1. 2H-aluminum nitride, Be–S complex (Be_Al–S_N), charge +1, spin 1/2, about Cs symmetry, nucleus: N with 4 Al at 1.89 Å, 2.89 Å from the atom with the most spin: r²SCAN on HSE06 geometries (remark: in a test radical the isotropic part was over 25% off the all-electron value) ¹⁴N isotropic hyperfine coupling constant 3.54 MHz, ¹⁴N anisotropic hyperfine constant b (A∥ = a + 2b) 2.52 MHz
2. wurtzite gallium nitride in P6_3mc, Li–S complex (Li_Ga–S_N), charge 0, spin 1/2, about Cs symmetry, nucleus: N with 3 Ga at 1.94 to 1.97 Å and 1 Li at 2.23 Å, with the most spin: PBEsol on HSE06 geometries ¹⁴N isotropic hyperfine coupling constant 14.5 MHz, ¹⁴N anisotropic hyperfine constant b (A∥ = a + 2b) 22.8 MHz, ¹⁴N nuclear quadrupole coupling constant 1.70 MHz, spin-up minus spin-down electron count in the atom's Voronoi cell 0.494 electrons
3. hexagonal boron nitride, Si substitutional on B (Si_B), at the measured lattice, charge 0, spin 1/2, about C3v symmetry, nucleus: N with 3 B at 1.45 Å, 3.08 Å from the atom with the most spin: r²SCAN on HSE06 geometries (remark: in a test radical the isotropic part was over 25% off the all-electron value) ¹⁴N isotropic hyperfine coupling constant 18.1 MHz, ¹⁴N anisotropic hyperfine constant b (A∥ = a + 2b) 3.94 MHz